Calculated properties

crystal & symmetry & system & functional & remark & result \\
\hline
CuBSe2 & Pna2_1 & chlorine-for-selenium substitution (site 1 of 2), 1 of 16 replaced & DFT (r2SCAN) & - & substitutional energy 1.20 eV \\
rubidium gold tin silicide Rb2Au6SnSi & R3m & - & revTPSS & - & density of states N(E) averaged over approximately E_F ± 0.4 eV 0.204 states/eV per atom \\
Y-Sc-Rh compound Y2ScRh3 & P4/mmm & (101) facet, 9.4-Å-thick slab & WC & doubtful & density of states N(E) averaged over approximately E_F ± 0.2 eV 0.535 states/eV per atom \\
Sr2ZnO3 & Pnma & S substituting for O (site 1 of 3), 1 in 24 & hybrid DFT (HSE06) & doubtful: it includes the strain energy of another functional's geometry & substitutional energy 1.65 eV \\